{"formula": "4H-SiC (P63mc) with V on 2.78% of the Si sites (1.3×10²¹ cm⁻³)", "case": "periodic array of neutral dopants, site beside 4 C (quasi-cubic), at the undoped r2SCAN lattice, site symmetry m, no spin-orbit coupling", "xc": "r²SCAN", "remark": "not checked against measurements; another form is close in energy, and other methods may prefer it", "calculated mean energy of the lowest spin-majority V d level within the gap, measured from the valence-band maximum [eV]": 1.17, "calculated bottom of the lowest majority-spin V d level in the gap (above the valence band edge) [eV]": 1.08, "calculated top of the lowest majority-spin V d level in the gap above the valence band edge [eV]": 1.24, "occupation of the lowest majority-spin V d level in the band gap [%]": 100, "share on V of the lowest majority-spin V d level in the gap [%]": 82}